{"compound": "Sr2Ti2O5", "space_group": "P4/mmm", "method": "r²SCAN+U", "V/N [Å3/atom]": 13}
{"compound": "Cu2HgSnTe1.5S2.5", "space_group": "I-42m", "system": "chemically disordered alloy", "method": "r²SCAN+rVV10", "V/N [Å3/atom]": 24}